At the r2SCAN+rVV10 level, Ni_6 cluster on the clean NiAl(110) surface (lowest total energy among the structures sampled, no cluster-surface reaction) (remark: this method missed its lab check; the program warned about an electronic state) shows a reaction energy for cluster(N) → cluster(N−1) + isolated adatom, all adsorbed of 0.68 eV.
At the r2SCAN+rVV10 level, a C atom (in C5HF6O2; bonded to 3 F and C; C-F 1.32 to 1.38 Å, C-C 1.53 Å) of reacted hexafluoroacetylacetone (enol) (split into C5HF6O2 (on Hf) and H (on O)) on HfO2(-111) (monoclinic, clean surface) (0.76 nm⁻² coverage) (remark: other products may be lower) shows a vertical offset Δz from the highest non-H atom of the pre-adsorption surface of 2.2 angstrom.